transition-state theory on optB88-vdW//r2SCAN+rVV10 (no better than guessing on published processes) run on bare Ru(0001) versus methylated amorphous SiO2 (a model of SiOCH), with 2.8 Si-CH3 and 1.4 OH per nm², initial uptake of (1,3-cyclohexadiene)(p-cymene)ruthenium after the inhibitor (dimethylamino)trimethylsilane (100 Pa; a layer with a one-molecule gap in each cell wherever it stays, which leaves SiOCH with none), precursor at 10 Pa (remark: r2SCAN+rVV10 missed its lab check on sticking probabilities; first steps on ideal surfaces, not a film's selectivity; one patch of a glass that a learned potential made; the limits are for a further step that takes 1 s or no time; the slab may have a lower form; this approach missed its lab check on selectivity; uptake on Ru(0001) may be too high; uptake on SiOCH may be too low) finished: lower estimate of log10 of the relative uptake rate, Ru(0001) vs. SiOCH, at T = 150 °C = 5.0, lower estimate of log10 of the relative uptake rate, Ru(0001) vs. SiOCH, at T = 250 °C = 2.1, lower estimate of log10 of the relative uptake rate, Ru(0001) vs. SiOCH, at T = 350 °C = -0.2, upper limit of log10 of the uptake rate on Ru(0001) over that on SiOCH at 150 °C = 10.7, upper limit of log10 of the uptake rate on Ru(0001) over that on SiOCH at 250 °C = 12.5, upper limit of log10 of the uptake rate on Ru(0001) over that on SiOCH at 350 °C = 13.7